{"compound": "Y8SiBi3Te4", "space_group": "R-3m", "method": "r2SCAN+rVV10", "density of states within about 0.4 eV of the Fermi energy [states/eV per atom]": 0.346}
{"compound": "V2TiSe6", "system": "isolated sheet", "method": "MS-B86bl", "density of states within about 0.4 eV of the Fermi energy [states/eV per atom]": 0.356, "near-E_F spin polarization [%]": 65.00, "largest atomic spin magnetic moment [Bohr magnetons]": 1.353}
{"compound": "SnAgPt6", "space_group": "P4/mmm", "system": "neutral interstitial nitrogen (N(i)), 32-atom cell", "method": "DFT-r2SCAN", "density of states within about 0.4 eV of the Fermi energy [states/eV per atom]": 0.673}
{"compound": "Zr3Ta5C8", "space_group": "Cm", "system": "neutral C vacancy (site 6 of 8), 48-atom cell", "method": "DFT-PBEsol", "density of states within about 0.4 eV of the Fermi energy [states/eV per atom]": 0.269}
{"compound": "Al3Ga4ZnCa2", "space_group": "P-4m2", "system": "cadmium at the zinc position (CdZn), 1 in 4", "method": "DFT-r2SCAN", "density of states within about 0.4 eV of the Fermi energy [states/eV per atom]": 0.197}
{"compound": "Au3Pd22Cu2Y9", "space_group": "P1", "system": "middle pair", "method": "DFT-HSE06", "density of states within about 0.4 eV of the Fermi energy [states/eV per atom]": 0.282}
{"compound": "Ta2Ge", "space_group": "I4/mcm", "system": "neutral interstitial nitrogen (N(i)), 24-atom cell", "method": "DFT-PBEsol", "density of states within about 0.4 eV of the Fermi energy [states/eV per atom]": 0.565}
{"compound": "Sc7Te", "space_group": "Cmcm", "system": "selenium at the tellurium position (SeTe), 1 in 4", "method": "DFT-r2SCAN", "density of states within about 0.4 eV of the Fermi energy [states/eV per atom]": 1.201}
{"compound": "Cu5Al11", "space_group": "P4mm", "system": "Pt substituting for Cu (site 2 of 5), 10% Pt", "method": "TASK", "density of states within about 0.4 eV of the Fermi energy [states/eV per atom]": 0.312}
{"compound": "CrTi3N4", "space_group": "Pmmm", "system": "neutral nitrogen vacancy (VN) (site 3 of 3), 32-atom cell", "method": "DFT-r2SCAN", "density of states within about 0.4 eV of the Fermi energy [states/eV per atom]": 0.414, "near-E_F spin polarization [%]": -0.95, "largest atomic spin magnetic moment [Bohr magnetons]": 2.553}
{"compound": "FeW2B2", "space_group": "P4/mbm", "method": "PBEsol+SOC", "density of states within about 0.4 eV of the Fermi energy [states/eV per atom]": 0.522, "largest atomic spin magnetic moment [Bohr magnetons]": 1.528, "maximum magnitude of the site-projected orbital moment [Bohr magnetons]": 0.109}
{"compound": "Cu3Ag2Co3", "space_group": "Cm", "method": "DFT-HSE06", "remark": "doubtful: the cells may be in different spin or electronic states, so their differences needn't come from the stated change", "density of states within about 0.4 eV of the Fermi energy [states/eV per atom]": 0.289, "near-E_F spin polarization [%]": -25.52, "largest atomic spin magnetic moment [Bohr magnetons]": 2.338}
{"compound": "VMoS3Se", "space_group": "P3m1", "method": "rVV10", "density of states within about 0.4 eV of the Fermi energy [states/eV per atom]": 0.248, "near-E_F spin polarization [%]": -33.69, "largest atomic spin magnetic moment [Bohr magnetons]": 0.816}
{"compound": "Heusler Co2FeGe", "system": "lead at the germanium position (PbGe), 25% Pb", "method": "PBEsol+SOC", "density of states within about 0.4 eV of the Fermi energy [states/eV per atom]": 1.123, "total magnetic moment per cell [Bohr magnetons]": 21.59, "largest atomic spin magnetic moment [Bohr magnetons]": 2.827, "maximum magnitude of the site-projected orbital moment [Bohr magnetons]": 0.087}
{"compound": "Rh6MgSi4", "space_group": "P-6m2", "system": "neutral silicon antisite on the rhodium site (SiRh) (5-fold site), 33-atom cell", "method": "DFT (LDA)", "density of states within about 0.4 eV of the Fermi energy [states/eV per atom]": 0.345}
{"compound": "GaLa", "space_group": "C2/c", "system": "silicon at the gallium position (SiGa), 1 in 14", "method": "DFT-HSE06", "density of states within about 0.4 eV of the Fermi energy [states/eV per atom]": 0.697}
{"compound": "ordered Hf1.5Zr0.5Rh", "space_group": "P4/mmm", "method": "DFT-HSE06", "density of states within about 0.4 eV of the Fermi energy [states/eV per atom]": 0.635}
{"compound": "Cr (chromium metal)", "space_group": "Im-3m", "system": "lutetium substitutional (LuCr), 1 in 32", "method": "OFR2", "density of states within about 0.4 eV of the Fermi energy [states/eV per atom]": 0.696}
{"compound": "AlNi2Nb", "space_group": "P4/mmm", "system": "gold at the nickel position (AuNi), 25% Au", "method": "DFT-PBEsol", "density of states within about 0.4 eV of the Fermi energy [states/eV per atom]": 0.724}
{"compound": "NbCrN", "space_group": "P4/nmm", "method": "DFT-r2SCAN", "density of states within about 0.4 eV of the Fermi energy [states/eV per atom]": 0.363}
{"compound": "Hf5Ti2C3N4", "space_group": "R3m", "method": "v2-sregTM", "density of states within about 0.4 eV of the Fermi energy [states/eV per atom]": 0.274}
{"compound": "Ba3Zn4Si4", "space_group": "C2/m", "system": "Cd substituting for Zn (4-fold site), 1 in 12", "method": "vdW-DF-cx", "density of states within about 0.4 eV of the Fermi energy [states/eV per atom]": 0.336}
{"compound": "NbW4MoC6", "space_group": "P-6m2", "system": "neutral Mo-on-W antisite (site 1 of 2), 48-atom cell", "method": "DFT-r2SCAN", "density of states within about 0.4 eV of the Fermi energy [states/eV per atom]": 0.266}
{"compound": "Zn3AuIr2", "space_group": "P2/m", "method": "DFT-PBEsol", "remark": "doubtful: it relaxed to a cell whose proportions differ from the given one's by over 8%", "density of states within about 0.4 eV of the Fermi energy [states/eV per atom]": 0.233, "Voigt–Reuss–Hill shear modulus [GPa]": 77.21, "VRH-averaged elastic modulus E [GPa]": 205.8, "ν_H": 0.333, "aggregate compressional wave velocity V_P [km s⁻¹]": 4.459, "v_t (polycrystal) [km s⁻¹]": 2.232}